| crystal | system | method | remark | initial-state In 1s core-level binding energy shift relative to the In average in the defect-free film [eV] | initial-state ΔBE(In 1s) vs. the same atom without the defect [eV] |
|---|---|---|---|---|---|
| amorphous InGaZnO4 generated with a cooling rate of 3 K/ps | In atom (bonded to 6 O; 3.74 Å from the defect) at interstitial H (charge -1; as a hydroxyl; nearest metals Ga at 2.5 Å, Zn at 2.5 Å, In at 2.6 Å, In at 2.6 Å and Zn at 3.3 Å) | r²SCAN | not checked against measurements; a learned potential made the glass; it may ionize in a larger cell; metals trap two of the electrons, and in HSE06 such forms are almost never as stable as charge +1; without the cell's charged background, about 0.2 eV higher per unit of positive charge; with the core hole its sign may differ | 0.03 | -0.07 |